Simulation summary

| compound | space group | case | method | calculated band-gap energy [eV] |
|---|---|---|---|---|
| As₂Pb₂Sr | P3̄m1 | lattice parameters set to SrCa₂As₂ values | r2SCAN meta-GGA | 0.00 |
| NbS₅Te₃W₃ | P3m1 | (0001) in-plane biaxial strain of +1.5% | HSE06+D3(BJ) | 0.00 |
| AuPt₂Sr₆ | P3̄1m | (0001) in-plane biaxial strain of +1.2% | r2SCAN meta-GGA | 0.00 |
| Li₄MnTe₄ | I4̄2m | - | HSE06 hybrid DFT | 0.00 |